Calculated properties

With TASK, we obtain for Hf_Zn with added H near the a-Al2O3/a-InGaZn4O7 interface (2.3 Å deep in a-InGaZn4O7, measured from interface 1) (remark: one site in one model; a metastable level in HSE06; the glass itself may hold the carrier; the same calculation in HSE06 missed its lab check) a transition level above valence band of amorphous InGaZn4O7 (+3/+2) of 2.23 eV.
With ωB97M-V//ωB97X-D3(BJ), we obtain for the gas-phase ion-pair formation e⁻ + Si(SiMe3)Cl3 → SiCl3⁻ + SiMe3⁺ + e⁻ (remark: not checked against measurements) a thermochemical threshold energy at 0 K of 6.69 eV.
Calculations on an Al substitutional on Si in sinoite (Si2N2O) (charge 0, spin 1/2, about C1 symmetry, nucleus: N with 2 Si at 1.68 to 1.70 Å and 1 Al at 1.81 Å, 2.89 Å from the atom with the most spin) with HSE yield a net p spin on the atom (in its PAW sphere) of 0.039 electrons.
With r2SCAN+rVV10, we obtain for a surface O atom (bonded to H and 2 Zr; 0.1 Å above the adsorbate-free surface's top heavy atom) beside reacted HBr (split into Br (on Zr) and H (on O)) on clean monoclinic ZrO2(-111) slab (adsorbate coverage of 0.75 per nm²) (remark: other products may be lower) a bond length O-H of 0.97 Å, a shortest bond length O-Zr of 2.17 Å and a longest bond length O-Zr of 2.19 Å.
With harmonic transition-state theory on rev-vdW-DF2, we obtain for Ru(CH2CHCHCH2)(CO)2* → Ru(CH2CHCHCH2)(CO)* + CO* on Ru(0001) (remark: this method missed its lab check on barriers) a log10 of the forward rate constant in s⁻¹ (200 °C) of 8.6, a log10 of the forward rate constant in s⁻¹ (300 °C) of 9.4, a log10 of the forward rate constant in s⁻¹ (400 °C) of 9.9 and a log10 of the backward rate constant in s⁻¹ (300 °C, per site at unit coverages) of 5.3.
With r²SCAN, we obtain for a Pd substitutional on Ti in TiAl3 [I4/mmm, No. 139] (rich conditions defined by equilibrium with the elemental solids or by vacancy formation energies falling to zero, other intermetallic or compound phases disregarded) (remark: not checked against measurements) a solution energy (Ti-rich, Pd from bulk Pd) of 0.46 eV and a solution energy (Al-rich, Pd from bulk Pd) of -1.29 eV.
Calculations on wurtzite AlN with Er on 8.33% of the cation sites (stress-free, one quasi-random Al44Er4N48 cell, uniform polarization reversal through the layered hexagonal structure) with r2SCAN+rVV10 yield a mean travel of the anions relative to the cations of 1.161 Å and an effective charge of an anion over its travel of -2.98 e.
With HSE06 (relaxed in HSE06) + transition-state theory with r2SCAN prefactors, we obtain for O-site vacancy in amorphous quaternary In–Ga–Zn–O, In:Ga:Zn = 2:3:1 (realization no. 4 of the 174-atom cell) (remark: a learned potential made the glass; not checked against measurements; corrected for the glass's own relaxation) a log10 of the defect's diffusivity in cm²/s (at 100 °C, Fermi level at the conduction band minimum, with trapping at charge 0) of -17.0, a log10 of the defect's diffusivity in cm²/s (at 200 °C, Fermi level at the conduction band minimum, with trapping at charge 0) of -13.6, a log10 of the defect's diffusivity in cm²/s (at 300 °C, Fermi level at the conduction band minimum, with trapping at charge 0) of -11.3 and a log10 of the defect's diffusivity in cm²/s (at 400 °C, Fermi level at the conduction band minimum, with trapping at charge 0) of -9.7.
Calculations on thermal ALD of RuSi on Ru/Si-terminated CsCl-type RuSi(110) from Ru(Me-amd)2(CO)2, then SiH4 (doses: 10 Pa for 2 s then 100 Pa for 10 s, with 5 s purges, Me-amd: N,N'-dimethylacetamidinate) with a mean-field microkinetic model on rev-vdW-DF2 (worse than guessing on published processes) (remark: this model missed its lab check; growth from the precursor alone may be false; the model has no sink for the precursor's carbon, so any that stays limits growth; no growth of RuSi, with solid Si3N4 favoured; that may be false, as this functional puts deposition too far uphill) yield a net Ru growth per cycle (200 °C) of 0.00 atoms/nm² and a net Si growth per cycle (200 °C) of 0.00 atoms/nm².
With PBE0-D3(BJ)/SMD//B3LYP-D4 with no outer waters, we obtain for the aqueous conversion of [HfCl4(H2O)2] (octahedral, singlet) to [HfCl4(H2O)3] (pentagonal bipyramidal, singlet) (balanced by liquid water) (remark: not checked against measurements) a standard Gibbs energy change at 25 °C of 20.6 kJ/mol.
With B2GP-PLYP-D3(BJ)//ωB97X-D3(BJ), we obtain for gaseous MoCl(OMe) (name: chloro(methoxo)molybdenum) (remark: not checked against measurements; spin-contaminated) a vertical electron affinity of 0.79 eV.
Calculations on a single Cu adatom on bare wurtzite ZnO(10-10) with r2SCAN+rVV10 (remark: this method missed its lab check on barriers; a lower route may have been missed) yield a hopping diffusion barrier in the easiest direction of 0.380 eV.